Computed values

Calculations on chemical (antisite) disorder in AuAl2 (Fm-3m) (long-range order parameter S = 0.00, with 1 fully ordered and 0 fully disordered) with r2SCAN on PBEsol geometries (remark: the lattice partly rebuilt itself on relaxing; a cell changed shape, which a film might not allow; not fully relaxed) yield a Fermi-level DOS per atom of 0.29 states/(eV atom) and an energy per atom relative to the perfect crystal of 0.312 eV/atom.

Calculations on random substitution of tungsten by iridium in W (Im-3m) (defect-to-lattice-site ratio 3.0:100) with DFT-PBEsol yield a Fermi-level DOS per atom of 0.58 states/(eV atom).

With RPBE on rescaled r2SCAN geometries, we obtain for a free-standing [100] NW (diameter 1.15 nm) of Al3Zr (I4/mmm) (D0₂₃-type, 24 atoms per period along the axis, Al18Zr6) (remark: functionals differ widely on its moments) a Fermi-level DOS per atom of 0.703 states/(eV atom).

With PBEsol + non-self-consistent spin-orbit coupling on rescaled r2SCAN geometries, we obtain for a free-standing [010] NW (diameter 1.36 nm) of PdSi (Pnma) (34-atom Pd17Si17 repeat unit) a Fermi-level DOS per atom of 0.448 states/(eV atom).

Calculations on C atoms dispersed at random in the lattice interstices of CoSi2 (Fm-3m) (2.9 per 100 lattice sites, begun near sites of Co, with those atoms pushed between the sites instead) with r2SCAN on PBEsol geometries yield a Fermi-level DOS per atom of 0.23 states/(eV atom).